{"formula": "BaMgOPo", "sg": "P63mc", "xc": "PBEsol", "ε(0)": 11.7}
{"formula": "Ti2IrAl3", "sg": "R-3m", "xc": "PBEsol+DMFT", "highest long-lived on-site d-electron moment in the paramagnetic (PM) phase [μ_B]": 0.248, "largest instantaneous d-shell magnetic moment [μ_B]": 1.639, "mass enhancement m*/m": 1.200}
{"formula": "Ge2C", "sg": "I41/amd", "xc": "LDA", "DOS within ~0.2 eV of EF [states/eV per atom]": 0.143}
{"formula": "Ti3Ni3GeSi2", "sg": "P-62m", "xc": "r2SCAN", "DOS within ~0.2 eV of EF [states/eV per atom]": 0.556}
{"formula": "B1 MgSe", "xc": "evGW@r²SCAN", "calculated direct band gap [eV]": 4.505, "lab value": "MgSe (zinc blende, F-43m): band gap = 4.05 eV (300 K)"}
{"formula": "Ga4In2N2SbAs3", "sg": "P1", "xc": "PET-OMAD-S (machine-learned potential)", "K0 [GPa]": 76}
{"formula": "wurtzite AlAs", "case": "at 2 GPa", "xc": "HSE03", "calculated direct band gap [eV]": 2.438, "lab value": "AlAs (zinc blende, F-43m) at ambient pressure: smallest direct gap = 3.03 eV (300 K)"}
{"formula": "Mg2ScPd3", "sg": "P4/mmm", "xc": "LDA", "DOS within ~0.2 eV of EF [states/eV per atom]": 0.468}